At the GGA-PBEsol level, substitutional Rh on the Nb site at the 1/2⟨111⟩ screw dislocation in Nb [Im-3m, No. 229] (1/2⟨111⟩ dislocation, line along ⟨111⟩, one defect every 8.5 Å along the dislocation) shows a distance from Rh to its nearest atom (in the bulk) of 2.80 Å and a Löwdin charge of Rh (in the bulk) of 0.20 e.
According to RPBE on r2SCAN+rVV10 geometries, one W atom on free-standing pristine hexagonal bilayer SiO2 (remark: the same calculation in r2SCAN+rVV10 missed its lab check; the top is a crossing of two electronic states) has an energy relative to the free atom (at the transition state for passing through) of 1.80 eV.
At the LAK on r2SCAN geometries level, an O atom (bonded to 2 In and 1 Zn; 1.64 Å from the defect) at an O vacancy holding two H (charge +2; as one H on metal and a hydroxyl; the missing O was bonded to 3 In; nearest metals In at 1.9 Å, In at 2.3 Å, In at 2.7 Å, Zn at 3.3 Å and Zn at 3.4 Å) in amorphous indium zinc oxide with an atomic In:Zn ratio of 1:1 (remark: such values missed their lab check; a learned potential made the glass; includes a lasting rearrangement of the glass) shows a quadrupole coupling C_Q of ¹⁷O of 2.43 MHz.
According to GGA-PBEsol, the band of the bend of SiH bonded to two Cl and Si (the higher in wavenumber of 2 such; one mode per cell) at the reacting site after the step SiH2Cl2(g) → SiHCl2* + H* (at an adatom and the nearest rest atom (bare Si and bare Si)) on clean Si(111) 2×2 adatom reconstruction (simulation cell of 1.5 nm²) (remark: not checked against measurements; the product may have lower forms) has an infrared intensity (per cell, field normal to the surface) of 0.1 km/mol.
According to RPBE, a 6-atom Ni cluster on the bare RuO2(110) surface (lowest total energy among the structures sampled, no cluster-surface reaction) (remark: the same calculation in r2SCAN+rVV10 missed its lab check; rests on an intact structure that is metastable against reacting with the surface; the slab's magnetism may be an artefact) has a binding energy per atom against isolated adatoms (positive if bound) of 0.59 eV, an energy to detach one atom as an isolated adatom of 0.09 eV, an energy per atom relative to the bulk metal of 0.91 eV, a binding energy per atom against free atoms (positive if bound) of 3.22 eV, an energy to split into adsorbed clusters of 4 and 2 atoms of 0.94 eV and an energy to split into adsorbed clusters of 3 and 3 atoms of 1.16 eV.
At the r2SCAN+rVV10 level, the ligand transfer F* + AlCl2(CH3) → Cl* + AlFCl(CH3), which hands Cl to a top Sn atom (originally bonded to 5 O and 1 F) on fluorine-terminated rutile SnO2(110) at 9.3 F nm⁻² (cell area 1.29 nm²) (remark: sensitive to the slab's thickness; the product has a lower form) shows a zero-point correction to the reaction energy (from the separated reactants to the separated products) of 0.01 eV.
According to r²SCAN, polar orthorhombic (Pca21) ZrO2 with Ge on 3.12% of the cation sites and Ce on 3.12% of the cation sites (stress-free, one quasi-random Zr30GeCeO64 cell, uniform polarization reversal through the tetragonal structure) (remark: the same calculation in r2SCAN+rVV10 missed its lab check; real films switch at far lower fields) has an intrinsic coercive field from the path's steepest slope (forward) of 6.5 MV/cm and an intrinsic coercive field from the path's steepest slope (backward) of 6.2 MV/cm.
At the DD-PBE0 on HSE06 geometries level, Cr_Al in w-AlN (charge +1, spin 1, about C3v symmetry, nucleus: Al with 4 N at 1.88 to 1.92 Å, 4.95 Å from the atom with the most spin) shows a quadrupole coupling eQVzz/h of ²⁷Al of 3.60 MHz and a net spin on the atom (in its Voronoi cell) of 0.000 electrons.